r2SCAN predicts that Si-decorated (21-31) twin boundary in hcp Ru (on a Ru site at a distance of 0.9 Å from the grain boundary plane, 1 solute atom per 0.93 nm² of boundary) (remark: this method missed its lab check) has a segregation energy from a substitutional site in bulk Ru (negative if bound) of -1.10 eV.